Simulation summary

Compound & Space group & Functional & Result \\
\hline
CuPdAs & I4mm & r2SCAN & states at the Fermi level per eV per atom of its element (Pd 4d) 0.28; states at the Fermi level per eV per atom of its element (Cu 3d) 0.12; states at the Fermi level per eV per atom of its element (As 4s) 0.067; states at the Fermi level per eV per atom of its element (As 4p) 0.50 \\
Rh$_4$Zr$_3$P$_4$ & Immm & r2SCAN & plasma frequency 2.05 eV; rms Fermi velocity 2.41 ×10⁵ m/s; resistivity times mean free path 32.4 ×10⁻¹⁶ Ω m²; lowest plasma frequency 1.32 eV; highest plasma frequency 2.40 eV; resistivity times mean free path along best axis 23.0 ×10⁻¹⁶ Ω m² \\
ThCe$_2$O$_6$ & I4/mmm & r2SCAN & computed least direct gap with spin-orbit coupling 2.03 eV \\
TlK$_3$S$_3$ & C2/m & HSE06 & computed band gap 2.87 eV \\